Simulation summary

BaSrTa2Ir2 (P4mm) by vdW-DF-cx (remark: doubtful: it includes the strain energy of another functional's geometry) => mixing enthalpy with respect to P4/nmm SrTaIr and P4/nmm BaTaIr 12.85 meV atom⁻¹